{"formula": "Cu3Al3SeS5", "sg": "P31m, no. 157", "xc": "HISS", "average electron effective mass [m_e]": 0.33}
{"formula": "Nb2S5", "sg": "Pnma, no. 62", "xc": "optB86b-vdW", "average electron effective mass [m_e]": 0.79}
{"formula": "SiSn", "sg": "P3m1", "case": "-2.25% biaxial strain in the (0001) plane, other dimensions held", "xc": "r²SCAN", "average electron effective mass [m_e]": 0.26}
{"formula": "CdAu2SiS2Se2", "sg": "C2, no. 5", "xc": "LDA", "average electron effective mass [m_e]": 0.17}
{"formula": "ilmenite-type ZnGeO3", "xc": "HSE", "average electron effective mass [m_e]": 0.27}
{"formula": "K2Al3", "sg": "I4/mmm", "xc": "r²SCAN", "average electron effective mass [m_e]": 0.24}
{"formula": "Sc2GeO4", "sg": "R-3m", "case": "at 3 GPa", "xc": "GGA-PBEsol", "average electron effective mass [m_e]": 0.58}
{"formula": "LiScHf2O6", "sg": "R3", "case": "on the lattice of LiScPb2O6", "xc": "TASK", "average electron effective mass [m_e]": 2.21}
{"formula": "CaCdOS", "sg": "P63mc", "case": "+0.5% uniaxial strain along [0001]", "xc": "LDA", "average electron effective mass [m_e]": 0.25}
{"formula": "wurtzite CdSe", "sg": "P63mc", "case": "+2.4% uniaxial strain along [1-100]", "xc": "OFR2", "average electron effective mass [m_e]": 0.08, "expt.": "unstrained CdSe (P63mc): electron mass 0.13 m_e (mean value)"}
{"formula": "Ga7InSe7S", "sg": "P3m1, no. 156", "xc": "r2SCAN+D3(BJ)", "average electron effective mass [m_e]": 0.16}
{"formula": "C18H8B2N4O4", "sg": "P-1, no. 2", "xc": "HSE06+D3(BJ)", "average electron effective mass [m_e]": 2.77}
{"formula": "CdBeSiO4", "sg": "I-4, no. 82", "xc": "TM", "average electron effective mass [m_e]": 0.40}
{"formula": "C10H10Cl2HgN6O2", "sg": "P-1, no. 2", "xc": "rVV10", "remark": "doubtful", "average electron effective mass [m_e]": 4.64}
{"formula": "TlSeO2F", "sg": "P21/m", "case": "on the lattice of KSeO2F", "xc": "GGA-PBEsol", "average electron effective mass [m_e]": 0.70}
{"formula": "W3S2Se4", "sg": "P3m1", "xc": "r2SCAN+D3(BJ)", "average electron effective mass [m_e]": 0.41}
{"formula": "Li2ScInS4", "sg": "P2221", "xc": "r²SCAN", "average electron effective mass [m_e]": 0.59}
{"formula": "CaAt2", "sg": "P-3m1, no. 164", "case": "+3% biaxial strain in the (0001) plane, other dimensions held", "xc": "HSE06+D3", "average electron effective mass [m_e]": 0.23}
{"formula": "NaAg2AlF6", "sg": "Fm-3m", "xc": "r²SCAN", "average electron effective mass [m_e]": 0.49}
{"formula": "TlSrO6Br", "sg": "P312, no. 149", "xc": "GGA-PBEsol", "average electron effective mass [m_e]": 0.47}
{"formula": "CO2", "sg": "Cmce, no. 64", "case": "at 0.5 GPa", "xc": "rVV10", "average electron effective mass [m_e]": 0.72}
{"formula": "C6H16O14", "sg": "P-1", "case": "-1.5% biaxial strain in the (001) plane", "xc": "r2SCAN+D3(BJ)", "average electron effective mass [m_e]": 0.67}
{"formula": "Cd5Mg2Te7", "sg": "R3m, no. 160", "case": "+1.5% biaxial strain in the (0001) plane", "xc": "r²SCAN", "average electron effective mass [m_e]": 0.12}
{"formula": "PbGe3SSe3", "sg": "Cm, no. 8", "xc": "r²SCAN", "remark": "doubtful: it relaxed to a cell whose proportions differ from the given one's by over 8%", "average electron effective mass [m_e]": 0.23}
{"formula": "Na3SbF6", "sg": "R3, no. 146", "xc": "MS-PBEl", "average electron effective mass [m_e]": 1.20}
{"formula": "wurtzite ZnTe", "xc": "rMGGAC", "average electron effective mass [m_e]": 0.24, "expt.": "ZnTe (cubic (Td), F-43m): electron mass 0.12 m_e (single crystal)"}
{"formula": "SiCl3", "sg": "R-3, no. 148", "case": "-0.8% biaxial strain in the (0001) plane", "xc": "r2SCAN+rVV10", "average electron effective mass [m_e]": 1.64}
{"formula": "La2RbTlO4", "sg": "P-6m2, no. 187", "xc": "GGA-PBEsol", "remark": "doubtful", "average electron effective mass [m_e]": 1.93}
{"formula": "corundum-type In2S3", "case": "+5.4% shear strain between [11-20] and [1-100]", "xc": "HSE", "average electron effective mass [m_e]": 0.11}
{"formula": "IrSbP", "sg": "P21/c, no. 14", "xc": "TASK", "average electron effective mass [m_e]": 1.40}
{"formula": "C12H8AuN5O3", "sg": "C2", "xc": "rVV10", "average electron effective mass [m_e]": 3.93}
{"formula": "Zn4HgSSe4", "sg": "I-4m2, no. 119", "xc": "GGA-PBEsol", "average electron effective mass [m_e]": 0.07}